Relaxed structures from a DFT study of Ge on Al's site next to Ge on Al's site in Al2O3 (R-3c)

They can include metastable forms, forms that only their symmetry keeps from distorting, and reference structures, such as a clean host or a free molecule. Many lattices were held, and may come from another functional. Learned potentials proposed many of the starting structures, and made any amorphous part.

A supercell with the defect (74 Al, 2 Ge and 114 O atoms, charge +1, net moment 1 μB), relaxed in HSE06:
190
Lattice="4.7596 10.9917 -4.3321 7.1393 -9.6178 -4.3321 -11.8989 -1.374 -4.3321" pbc="T T T"
Al 0.005 0.016 -11.097
Al 0.007 -2.771 -10.606
Al -2.364 1.392 -10.606
Al 2.383 1.372 -10.591
O -3.115 -5.375 -9.752
O -0.926 -4.141 -9.772
O 1.453 -0.01 -9.753
O -0.71 1.27 -9.772
O -0.924 4.123 -9.751
O 1.645 -2.861 -9.749
O -3.112 -2.844 -9.748
O -0.741 -1.273 -9.748
O 4.031 -1.263 -9.747
O -3.288 -0.005 -9.748
O 6.217 0.001 -9.749
O 4.028 1.26 -9.746
O -3.104 2.856 -9.749
O 1.652 2.853 -9.746
O -3.112 5.38 -9.748
Al -4.772 -5.496 -8.906
Al 0.008 -5.501 -8.91
Ge -2.38 -1.374 -8.863
Al 2.386 -1.385 -8.906
Al 7.136 -1.374 -8.912
Al 4.758 2.747 -8.904
Al -4.754 2.759 -8.906
Al 0 2.758 -8.91
Al -2.393 6.866 -8.906
Al -4.757 -8.238 -8.425
Al -2.378 -4.18 -8.439
Al 2.385 -4.127 -8.428
Al -4.811 0.028 -8.439
Al 0.05 0.031 -8.439
Al 4.753 -0.001 -8.425
Al 9.519 0 -8.425
Al -2.378 4.13 -8.428
Al 2.379 4.104 -8.419
Al -4.761 8.246 -8.419
O -1.601 -2.686 -7.673
O -3.906 -1.392 -7.674
O -1.633 -0.043 -7.674
O -3.833 -9.613 -7.588
O -6.41 -8.353 -7.587
O -1.655 -8.357 -7.578
O -4.031 -6.755 -7.581
O 0.726 -6.759 -7.578
O -6.217 -5.493 -7.585
O -1.455 -5.51 -7.58
O 3.305 -5.495 -7.579
O -4.026 -4.234 -7.583
O 0.736 -4.246 -7.588
O 5.489 -4.232 -7.582
O -6.425 -2.636 -7.588
O 3.106 -2.637 -7.586
O 7.87 -2.63 -7.576
O 0.92 -1.37 -7.583
O 5.679 -1.375 -7.587
O 10.44 -1.375 -7.582
O -6.424 -0.106 -7.58
O 3.106 -0.113 -7.581
O 7.868 -0.11 -7.582
O -4.034 1.482 -7.583
O 0.74 1.495 -7.58
O 5.482 1.487 -7.588
O 10.249 1.485 -7.582
O -6.215 2.746 -7.581
O 3.304 2.746 -7.578
O 8.065 2.743 -7.576
O -1.451 2.76 -7.588
O -4.029 4.009 -7.585
O 0.73 4.009 -7.579
O 5.49 4.008 -7.576
O -6.409 5.606 -7.587
O -1.653 5.61 -7.579
O 3.111 5.599 -7.577
O -3.84 6.87 -7.582
O 0.921 6.856 -7.558
O -6.417 8.132 -7.576
O -1.659 8.133 -7.577
O -4.034 9.729 -7.576
Al -4.796 -2.771 -6.752
Al 0.038 -2.767 -6.752
Al 9.53 -2.761 -6.765
Al -2.382 1.417 -6.752
Al 7.123 1.371 -6.765
Al -7.14 -6.865 -6.743
Al -2.383 -6.877 -6.732
Al 2.375 -6.862 -6.73
Al 4.755 -2.751 -6.743
Al -7.145 1.381 -6.732
Al 2.388 1.375 -6.732
Al -4.755 5.494 -6.743
Al -0.004 5.488 -6.73
Al 4.763 5.49 -6.733
Al -2.386 9.618 -6.733
Al -4.76 -5.501 -6.255
Al -0.002 -5.503 -6.257
Al 4.759 -5.495 -6.257
Al -7.144 -1.369 -6.258
Al 2.384 -1.372 -6.255
Al 7.115 -1.369 -6.274
Al -9.522 2.746 -6.259
Al 0.007 2.75 -6.258
Al -4.764 2.751 -6.255
Al 4.759 2.752 -6.259
Al -2.38 6.869 -6.257
Al 7.14 6.87 -6.257
Al 2.379 -9.61 -6.243
Al 2.374 6.866 -6.242
Ge -2.38 -1.374 -6.021
O 4.032 -9.73 -5.414
O 1.648 -8.131 -5.405
O 6.411 -8.133 -5.417
O -0.923 -6.871 -5.411
O 3.836 -6.868 -5.411
O -3.11 -5.624 -5.409
O 1.648 -5.609 -5.413
O 6.41 -5.607 -5.415
O -5.51 -4.018 -5.419
O -0.736 -3.998 -5.429
O 4.036 -4.011 -5.416
O -3.36 -2.854 -5.367
O 1.475 -2.762 -5.42
O -8.062 -2.744 -5.413
O 6.218 -2.742 -5.417
O -10.246 -1.484 -5.405
O -5.474 -1.485 -5.429
O -0.609 -1.483 -5.366
O 4.03 -1.488 -5.419
O -7.869 0.113 -5.411
O 1.666 0.119 -5.409
O 6.395 0.125 -5.44
O -3.171 0.215 -5.367
O -10.442 1.377 -5.414
O -5.695 1.383 -5.409
O -0.929 1.361 -5.429
O 3.843 1.379 -5.413
O -7.875 2.639 -5.414
O 1.653 2.636 -5.411
O 6.421 2.638 -5.42
O -3.106 2.659 -5.419
O -5.486 4.234 -5.419
O -0.726 4.232 -5.413
O 4.033 4.232 -5.414
O -3.304 5.501 -5.416
O 1.458 5.494 -5.405
O 6.217 5.496 -5.415
O -0.73 6.756 -5.411
O 4.029 6.758 -5.417
O 1.651 8.358 -5.414
O 6.413 8.355 -5.411
O 3.836 9.617 -5.414
Al 4.76 -8.24 -4.58
Al 2.39 -4.131 -4.574
Al -9.519 0.002 -4.572
Al 4.75 -0.004 -4.578
Al -2.377 4.135 -4.574
Al 2.381 4.121 -4.572
Al 4.762 8.241 -4.58
Al -2.365 -4.176 -4.538
Al -4.814 0.014 -4.538
Al 0.039 0.041 -4.538
Al 2.379 -6.872 -4.087
Al -4.78 -2.771 -4.065
Al 0.03 -2.754 -4.065
Al 4.751 -2.75 -4.096
Al -7.154 1.383 -4.087
Al -2.389 1.404 -4.065
Al 2.395 1.382 -4.087
Al 0.002 5.496 -4.087
Al 4.763 5.491 -4.093
O -1.649 -2.857 -3.259
O -4.03 -1.265 -3.259
O -1.461 0.001 -3.259
O 3.11 5.378 -3.256
O 3.109 -5.386 -3.25
O 0.925 -4.129 -3.245
O 3.107 -2.862 -3.247
O 0.741 -1.257 -3.226
O -6.226 0.002 -3.246
O 3.302 0.003 -3.246
O -4.042 1.27 -3.226
O 0.735 1.27 -3.245
O -1.646 2.866 -3.245
O 3.109 2.863 -3.245
O 0.924 4.125 -3.243
Al -2.38 -1.374 -2.399
Al 2.389 -1.373 -2.398
Al 0.003 2.754 -2.401
Al 0.006 -0.003 -1.91
